At the EAM (force field) level, CoPdNi (space group P3m1) (remark: without LO-TO splitting) shows a highest phonon wavenumber at q = 0 (without LO–TO splitting) of 263 cm⁻¹.
According to DFT (PBE), tetragonal CaFe2PAs (space group #107) (remark: without LO-TO splitting) has a highest phonon wavenumber at q = 0 (without LO–TO splitting) of 401 cm⁻¹.
According to PET-MAD-S 1.6 (machine-learned potential), tetragonal CsKH2F4 (space group #97) (remark: without LO-TO splitting) has a highest phonon wavenumber at q = 0 (without LO–TO splitting) of 1497 cm⁻¹.
According to SevenNet-0 (machine-learned potential), orthorhombic SnSi2Ge3 (space group #44) (remark: without LO-TO splitting) has a highest phonon wavenumber at q = 0 (without LO–TO splitting) of 336 cm⁻¹.
According to PET-OMAD-S (machine-learned potential), trigonal Ga2AlAsSb2 (space group #156) (remark: without LO-TO splitting) has a highest phonon wavenumber at q = 0 (without LO–TO splitting) of 346 cm⁻¹.
At the PET-MAD-S 1.6 (machine-learned potential) level, In5PAs4 (space group R3m) (remark: without LO-TO splitting) shows a highest phonon wavenumber at q = 0 (without LO–TO splitting) of 312 cm⁻¹.
According to PET-OMat-S (machine-learned potential), tetragonal CoAl2 (space group #139) (remark: without LO-TO splitting) has a highest phonon wavenumber at q = 0 (without LO–TO splitting) of 432 cm⁻¹.
According to SevenNet-l3i5 (machine-learned potential), Hf4CN (space group Cmmm) (remark: without LO-TO splitting) has a highest phonon wavenumber at q = 0 (without LO–TO splitting) of 424 cm⁻¹.
According to PET-OMat-S+D3(BJ) (machine-learned potential), monoclinic SnSiS2Se2 (space group #6) (remark: without LO-TO splitting) has a highest phonon wavenumber at q = 0 (without LO–TO splitting) of 424 cm⁻¹.
According to PBEsol+D3, rhombohedral ZnGeBr6 (space group #146) (remark: without LO-TO splitting) has a highest phonon wavenumber at q = 0 (without LO–TO splitting) of 242 cm⁻¹.
At the EAM (force field) level, orthorhombic Ti2CuAl (space group #47) (remark: doubtful: it relaxed to a cell whose proportions differ from the given one's by over 8%; without LO-TO splitting) shows a highest phonon wavenumber at q = 0 (without LO–TO splitting) of 297 cm⁻¹.
At the MACE-MPA-0 (machine-learned potential) level, trigonal CoCuAl3 (space group #156) (remark: without LO-TO splitting) shows a highest phonon wavenumber at q = 0 (without LO–TO splitting) of 359 cm⁻¹.
At the DFT (PBEsol) level, orthorhombic Ta2NbC3 (space group #71) (remark: without LO-TO splitting) shows a highest phonon wavenumber at q = 0 (without LO–TO splitting) of 644 cm⁻¹.
At the PET-OMat-S (machine-learned potential) level, orthorhombic Hg2ZnTe3 (space group #44) (remark: without LO-TO splitting) shows a highest phonon wavenumber at q = 0 (without LO–TO splitting) of 159 cm⁻¹.
According to MACE-MPA-0 (machine-learned potential), trigonal MnFeTe2 (space group #164) (remark: without LO-TO splitting) has a highest phonon wavenumber at q = 0 (without LO–TO splitting) of 159 cm⁻¹.
According to DFT-LDA, WCrSi4 (space group Cmmm) (remark: without LO-TO splitting) has a highest phonon wavenumber at q = 0 (without LO–TO splitting) of 470 cm⁻¹.
According to DFT (PBEsol), CdHgZn3S5 (space group R3m) (remark: without LO-TO splitting) has a highest phonon wavenumber at q = 0 (without LO–TO splitting) of 340 cm⁻¹.
At the DFT (PBEsol) level, monoclinic Cu3In2AlO6 (space group #12) (remark: without LO-TO splitting) shows a highest phonon wavenumber at q = 0 (without LO–TO splitting) of 688 cm⁻¹.
At the DFT (PBEsol) level, monoclinic CdIn2 (space group #12) (remark: without LO-TO splitting) shows a highest phonon wavenumber at q = 0 (without LO–TO splitting) of 111 cm⁻¹.
At the DFT-LDA level, rhombohedral GeSb2STe3 (space group #160) (remark: without LO-TO splitting) shows a highest phonon wavenumber at q = 0 (without LO–TO splitting) of 216 cm⁻¹.
According to MACE-MPA-0 (machine-learned potential), monoclinic FeNi4 (space group #12) (remark: without LO-TO splitting) has a highest phonon wavenumber at q = 0 (without LO–TO splitting) of 252 cm⁻¹.
According to CHGNet 0.3.0 (machine-learned potential), orthorhombic CoNiF4 (space group #65) (remark: without LO-TO splitting) has a highest phonon wavenumber at q = 0 (without LO–TO splitting) of 393 cm⁻¹.
At the PBE+D3(BJ) level, GeSiP2 (space group Cm) (remark: without LO-TO splitting) shows a highest phonon wavenumber at q = 0 (without LO–TO splitting) of 490 cm⁻¹.
At the MACE-MPA-0 (machine-learned potential) level, orthorhombic RuMnO4 (space group #65) (remark: without LO-TO splitting) shows a highest phonon wavenumber at q = 0 (without LO–TO splitting) of 538 cm⁻¹.
At the PET-OMAD-S (machine-learned potential) level, monoclinic TiTaGeSi3 (space group #5) (remark: without LO-TO splitting) shows a highest phonon wavenumber at q = 0 (without LO–TO splitting) of 395 cm⁻¹.
At the EAM (force field) level, orthorhombic TaMo2 (space group #63) (remark: without LO-TO splitting) shows a highest phonon wavenumber at q = 0 (without LO–TO splitting) of 254 cm⁻¹.
At the MACE-MPA-0 (machine-learned potential) level, rhombohedral TiAlO3 (space group #161) (remark: without LO-TO splitting) shows a highest phonon wavenumber at q = 0 (without LO–TO splitting) of 678 cm⁻¹.
At the Stillinger-Weber (force field) level, rhombohedral Cd4HgS5 (space group #160) (remark: without LO-TO splitting) shows a highest phonon wavenumber at q = 0 (without LO–TO splitting) of 380 cm⁻¹.
At the DFT (PBEsol) level, rhombohedral Li4Ag2InBi (space group #160) (remark: without LO-TO splitting) shows a highest phonon wavenumber at q = 0 (without LO–TO splitting) of 331 cm⁻¹.
According to DFT (PBEsol), SnSiO4 (space group C2221) (remark: without LO-TO splitting) has a highest phonon wavenumber at q = 0 (without LO–TO splitting) of 1035 cm⁻¹.
According to DFT (PBE), monoclinic SnGeSiN4 (space group #11) (remark: without LO-TO splitting) has a highest phonon wavenumber at q = 0 (without LO–TO splitting) of 938 cm⁻¹.
At the PET-OMat-S (machine-learned potential) level, monoclinic MgSb2 (space group #11) (remark: without LO-TO splitting) shows a highest phonon wavenumber at q = 0 (without LO–TO splitting) of 234 cm⁻¹.